Calculated properties

V_C near the interface of SiO2 on polar 4H-SiC surfaces (interface model 3) (3.2 Å into the 4H-SiC from interface 2, the C face, (000-1), of 4H-SiC against SiO2, at a site bonded to 4 Si, Fermi level at the VBM of 4H-SiC, against graphite) was studied in HISS (remark: one site in one model; not checked against measurements), where its defect formation energy in charge state +2 equals 1.63 eV.